Calculated properties

Y2PdPtIn4 (space group Amm2) by r2SCAN meta-GGA -> 5s-projected electron count per In site in the occupied bands 1.1, In 5s-band center vs. EF (occupied states) -6.11 eV, 5p-projected electron count per In site in the occupied bands 2.2, In 5p-band center vs. EF (occupied states) -2.92 eV